orthorhombic lanthanum dititanate (Cmc21, No. 36) by r2SCAN -> modulus of rigidity 71 GPa, Young's modulus E 183 GPa
monoclinic magnesium sesquicarbide (C2/m, No. 12) by r2SCAN -> modulus of rigidity 69 GPa, Young's modulus E 172 GPa
monoclinic scandium titanium oxide (ScTi2O5) (C2/c, No. 15) by r2SCAN -> modulus of rigidity 88 GPa, Young's modulus E 229 GPa
CdAs2 (I4122) by r2SCAN+rVV10 -> modulus of rigidity 22 GPa, Young's modulus E 57 GPa
Ti2C (Fd-3m) by PBEsol -> modulus of rigidity 84 GPa, Young's modulus E 213 GPa
AgZn2InTe4 (I-4) by r2SCAN -> modulus of rigidity 19 GPa, Young's modulus E 50 GPa
cubic intermetallic Hf2MnIr (Fm-3m, No. 225) by r2SCAN -> modulus of rigidity 104 GPa, Young's modulus E 265 GPa
Zn3MnS4 (P3m1) by r2SCAN+U -> modulus of rigidity 29 GPa, Young's modulus E 77 GPa
NdSeF (P4/nmm) by r2SCAN -> modulus of rigidity 48 GPa, Young's modulus E 123 GPa
triclinic hafnium zirconium oxide (Hf3ZrO8) (P1, No. 1) by r2SCAN -> modulus of rigidity 100 GPa, Young's modulus E 258 GPa
trigonal YTiSbO6 (P312, No. 149) by r2SCAN -> modulus of rigidity 75 GPa, Young's modulus E 195 GPa
rhombohedral thallium yttrium telluride (TlYTe2) (R-3m, No. 166) by r2SCAN+rVV10 -> modulus of rigidity 22 GPa, Young's modulus E 55 GPa